| Formula | Space group | Method | Bulk modulus B [GPa] | measured |
|---|---|---|---|---|
| luzonite-type In0.75Ga0.25As | P-43m | r²SCAN+rVV10 | 63 | - |
| AlGaIn2S6 | P-6m2 | DFT-PBE | 74 | - |
| ZrSi2C3 | P3m1 | PET-MAD-S 1.6 (machine-learned potential) | 174 | - |
| Ru4CSi3 | R3 | MACE-MPA-0 (machine-learned potential) | 158 | - |
| FeMn2PtNi4 | P4mm | MACE-MPA-0 (machine-learned potential) | 151 | - |
| fcc Rh | - | DFT-PBEsol | 299 | bulk modulus 266.5 GPa (300 K) |
| Mo4Ru2NbHf | P4/mmm | SevenNet-0 (machine-learned potential) | 231 | - |
| wurtzite MgO | P63mc | revPBE | 108 | MgO (phase not stated): bulk modulus 156 GPa (isothermal, Murnaghan fit to 94.1 GPa, diamond anvil compression) |
| PrPd2Sb2 | I4/mmm | MACE-MPA-0 (machine-learned potential) | 80 | - |
| AlInO3 | Cm | SevenNet-l3i5+D3(BJ) (machine-learned potential) | 113 | - |
| TiWO4 | I-4m2 | DFT-PBE | 177 | - |
| InAl5N6 | P4/mmm | PET-MAD-S 1.6 (machine-learned potential) | 241 | - |